Computed values

crystal	symmetry	system	functional	remark	result
Sn3Cu6Ag6Sb	Pmm2, #25	-	MACE-MPA-0 (machine-learned potential)	-	lowest optical phonon at the zone centre (negative if imaginary) 29.61 cm⁻¹
CuAu-ordered In0.5Ga0.5Sb	-	-	PET-OMat-S (machine-learned potential)	-	lowest optical phonon at the zone centre (negative if imaginary) 40.63 cm⁻¹
MnCrSb2	Pnnm, #58	-	SevenNet-l3i5 (machine-learned potential)	-	lowest optical phonon at the zone centre (negative if imaginary) 40.39 cm⁻¹
ordered Ge0.75Si0.25	P-4m2, #115	-	rVV10	-	lowest optical phonon at the zone centre (negative if imaginary) 83.52 cm⁻¹
ordered ZnS0.5Se0.5	P3m1, #156	-3% equibiaxial strain in (0001)	PBE	-	lowest optical phonon at the zone centre (negative if imaginary) 56.73 cm⁻¹; mean electronic relative permittivity 6.508
ordered Ge0.7Sn0.3	Imm2, #44	-	GFN1-xTB (tight binding)	-	lowest optical phonon at the zone centre (negative if imaginary) 36.42 cm⁻¹
ordered Si0.125Ge0.875	P-43m, #215	-0.8% equibiaxial strain in (111)	PBEsol	-	lowest optical phonon at the zone centre (negative if imaginary) 68.28 cm⁻¹
Be12Hf	I4/mmm	-	PET-OMat-S (machine-learned potential)	-	lowest optical phonon at the zone centre (negative if imaginary) 230.2 cm⁻¹
Ti2HfSiO8	Pmmm, #47	-	SevenNet-l3i5 (machine-learned potential)	-	lowest optical phonon at the zone centre (negative if imaginary) -174.8 cm⁻¹
Ti2CN	P4/mmm, #123	at 4 GPa	SevenNet-0 (machine-learned potential)	-	lowest optical phonon at the zone centre (negative if imaginary) 201.3 cm⁻¹
WMoTe4	P-6m2	-	r2SCAN+D3(BJ)-ATM	-	lowest optical phonon at the zone centre (negative if imaginary) 21.65 cm⁻¹
ordered In0.4Ga0.6P	R3m, #160	-	MACE-MPA-0 (machine-learned potential)	-	lowest optical phonon at the zone centre (negative if imaginary) 44.62 cm⁻¹
indium nitride	-	+3.6% [0001]/[1-100] shear strain	PET-OMat-S+D3(BJ) (machine-learned potential)	-	lowest optical phonon at the zone centre (negative if imaginary) 82.65 cm⁻¹
gallium(II) sulfide	-	2D sheet, in-plane strain: +3%, biaxial	r²SCAN	-	lowest optical phonon at the zone centre (negative if imaginary) 72.70 cm⁻¹
ordered PtGe0.5Si0.5	P2_1, #4	-	MACE-MPA-0 (machine-learned potential)	doubtful	lowest optical phonon at the zone centre (negative if imaginary) 40.63 cm⁻¹
AuCu3-type ScIn3	Pm-3m	-	MACE-MPA-0 (machine-learned potential)	-	lowest optical phonon at the zone centre (negative if imaginary) 83.46 cm⁻¹
Al3Ru2Nb3	Pmm2, #25	-	PET-OMat-S (machine-learned potential)	-	lowest optical phonon at the zone centre (negative if imaginary) 43.08 cm⁻¹
ZrSrC4	C2/m, #12	-	PBEsol	-	lowest optical phonon at the zone centre (negative if imaginary) 105.3 cm⁻¹
calcite-type aluminum orthoborate	-	-3% equibiaxial strain in (0001)	PBEsol	-	lowest optical phonon at the zone centre (negative if imaginary) 301.0 cm⁻¹; mean electronic relative permittivity 3.216; long-wavelength refractive index (mean over directions) 1.793; birefringence (extraordinary less ordinary index) -0.056
beta-tellurium trioxide	-	+2.25% [0001]/[11-20] shear strain	PBEsol	-	lowest optical phonon at the zone centre (negative if imaginary) 196.8 cm⁻¹
ordered In0.5Ga0.5P	P3m1, #156	-0.8% equibiaxial strain in (0001)	PBEsol	doubtful: the pseudopotential, basis or grid may have caused an error	lowest optical phonon at the zone centre (negative if imaginary) 60.23 cm⁻¹
ordered GaTe0.5Se0.5	P-6m2, #187	-	MACE-MPA-0+D3(BJ) (machine-learned potential)	-	lowest optical phonon at the zone centre (negative if imaginary) 22.73 cm⁻¹
hexagonal close-packed osmium	-	-	PET-OMat-S (machine-learned potential)	-	lowest optical phonon at the zone centre (negative if imaginary) 158.9 cm⁻¹
AuTi3C	Pm-3m, #221	-	optB88-vdW	-	lowest optical phonon at the zone centre (negative if imaginary) 121.4 cm⁻¹